rev-vdW-DF2//r²SCAN+rVV10 run on H-passivated Si(111), reaction GeH2(g) + H* → GeH3* (insertion in a surface bond) at a surface Si atom, in-plane supercell area of 1.15 nm² (remark: not checked against measurements) finished: adsorption energy before reaction (negative if bound) = -0.88 eV, reaction energy (from the separated reactants to the product) = -2.07 eV
RPBE//r²SCAN+rVV10 run on α-cristobalite SiO2(101) with 4.9 F per nm², etch step (*O)3SiF + CF3(g) → (*O)2SiF• + *OCF3 (CF3• breaking the Si-O back bond, from the O side), 1.63 nm² cell (remark: not checked against measurements) finished: adsorption energy before reaction (negative if bound) = 0.17 eV, reaction energy (from the separated reactants to the product, at the best site found) = 2.22 eV
r²SCAN+rVV10 run on clean Si(001)-(2×1), reaction AsH3(g) → AsH2* + H* (dissociative adsorption; AsH2 goes to the Si atom and H to the Ge atom) at neighbouring atoms of two dimers in one row (bare Si and bare Ge), A = 2.36 nm² per surface cell (remark: not checked against measurements) finished: adsorption energy before reaction (negative if bound) = -0.99 eV
HSE06-D3(BJ)//r²SCAN+rVV10 run on (0001) face of beta-Si3N4 carrying 6.0 NH2 and 6.0 NH groups per square nanometer, etch step (*N)SnF3 + HCl(g) → *NH + SnClF3(g) (HCl breaking the last Sn-N back bond; once the site has reacted with 2 HF; Sn in place of the reacting Si atom; the site also has a dative bond to *NH; the site also has a dative bond to *NH2), simulation cell of 1.50 nm² (remark: not checked against measurements) finished: adsorption energy before reaction (negative if bound) = -0.57 eV, reaction energy (from the separated reactants to the separated products) = 0.84 eV, reaction energy (from the separated reactants to the adsorbed products, before desorption) = -1.21 eV, desorption energy of the gaseous product = 2.05 eV